At the PET-OMAD-S (machine-learned potential) level, a neutral N interstitial in MgIn5Se8 in I-4m2 (28-atom cell, from the pure elements) shows a formation enthalpy of 2.1 eV. According to SevenNet-0 (machine-learned potential), a neutral Au vacancy in Ni2AuCu in I-4m2 (32-atom cell, from the pure elements) has a formation enthalpy of 1.3 eV. According to DFT-HSE06, a neutral vacant magnesium site in magnesium orthogermanate in Fddd, no. 70 (28-atom simulation cell, with respect to the elemental phases) (remark: doubtful: it includes the strain energy of another functional's geometry) has a formation enthalpy of 9.8 eV. At the MACE-MPA-0 (machine-learned potential) level, a neutral vacant platinum site in PtRh in I41/amd, no. 141 (32-atom supercell, Pt-rich conditions) shows a formation enthalpy of 1.5 eV. At the rev-vdW-DF2 level, a neutral vacant fluorine site in ZnSrLiF6 in P312, no. 149 (27-atom simulation cell, with respect to the elemental phases) (remark: doubtful: it includes the strain energy of another functional's geometry) shows a formation enthalpy of 0.6 eV. According to SevenNet-0 (machine-learned potential), a neutral vacant gallium site in Ga2CoRu in Fm-3m, no. 225 (32-atom simulation cell, with respect to the elemental phases) has a formation enthalpy of 2.4 eV. According to DFT-r2SCAN, a neutral vacant gallium site (site 3 of 3) in Al3Ga3NAs5 in Pm, no. 6 (24-atom simulation cell, with respect to the elemental phases) has a formation enthalpy of 3.6 eV. According to DFT-PBEsol, a neutral V-on-Ru antisite in V2Ru3Ir3 in P-6m2 (24-atom cell, from the pure elements) has a formation enthalpy of -0.5 eV. At the DFT-r2SCAN level, a neutral As-on-Ga antisite (site 6 of 6) in InGa6As6Sb in Cm (42-atom cell, from the pure elements) shows a formation enthalpy of 2.1 eV. At the DFT-PBEsol level, a neutral vacant gold site (9-fold site) in Ga2Au6Sr in C2/m, no. 12 (36-atom simulation cell, with respect to the elemental phases) shows a formation enthalpy of 0.7 eV. According to r2SCAN-L, neutral hafnium on the molybdenum site in MoHfSb in I4/mmm, no. 139 (30-atom simulation cell, with respect to the elemental phases) (remark: doubtful: it includes the strain energy of another functional's geometry) has a formation enthalpy of 0.4 eV. According to DFT-PBEsol, a neutral P vacancy in Zr4GeP2 in P21/m (28-atom cell, from the pure elements) has a formation enthalpy of 3.7 eV. According to r2SCAN+rVV10, a neutral vacant iron site in Fe2ScBa3O9 in P-3m1, no. 164 (30-atom simulation cell, with respect to the elemental phases) has a formation enthalpy of 8.4 eV. At the DFT-r2SCAN level, a neutral vacant silver site (4-fold site) in ZnAg4Mg2Ba in R-3m, no. 166 (32-atom simulation cell, with respect to the elemental phases) shows a formation enthalpy of 0.3 eV. At the r2SCAN+rVV10 level, a neutral Li interstitial in ScAuO3 in Cmmm (30-atom cell, from the pure elements) shows a formation enthalpy of -2.1 eV. According to DFT-HSE06, a neutral vacant titanium site in NiTi3Zr3Sb2 in P31m, no. 157 (27-atom simulation cell, with respect to the elemental phases) (remark: doubtful: it includes the strain energy of another functional's geometry) has a formation enthalpy of 2.6 eV. At the r2SCAN+SOC level, a neutral vacant gold site in Sn4AgAuPd2 in P-3m1, no. 164 (32-atom simulation cell, with respect to the elemental phases) (remark: doubtful: it includes the strain energy of another functional's geometry) shows a formation enthalpy of 1.1 eV. At the MACE-MPA-0 (machine-learned potential) level, neutral interstitial titanium in TiHfAsP in P63mc, no. 186 (32-atom simulation cell, with respect to the elemental phases) shows a formation enthalpy of 1.5 eV. At the LAK level, a neutral In vacancy (site 2 of 2) in NiIn2Te4 in I-4 (35-atom cell, from the pure elements) (remark: doubtful: it includes the strain energy of another functional's geometry) shows a formation enthalpy of 1.5 eV. At the DFT-PBEsol level, a neutral vacant cobalt site (site 2 of 2) in CoMg in Fd-3m, no. 227 (24-atom supercell, Mg-rich conditions) shows a formation enthalpy of 1.1 eV. At the SevenNet-0 (machine-learned potential) level, a neutral vacant gallium site in GaAuMg2Se4 in I-42m, no. 121 (32-atom simulation cell, with respect to the elemental phases) shows a formation enthalpy of 1.5 eV. According to DFT (LDA), a neutral O interstitial in KAgSiF6 in P312 (27-atom cell, from the pure elements) (remark: doubtful: it includes the strain energy of another functional's geometry) has a formation enthalpy of 1.3 eV. According to DFT-HSE06, a neutral vacant iridium site (site 3 of 3) in InIr4Sr2Sb3 in P-4m2, no. 115 (40-atom simulation cell, with respect to the elemental phases) (remark: doubtful: it includes the strain energy of another functional's geometry) has a formation enthalpy of 0.6 eV. According to DFT-PBEsol, neutral interstitial hydrogen in Zr2O in P-31m, no. 162 (27-atom supercell, Zr-rich conditions) has a formation enthalpy of -0.9 eV.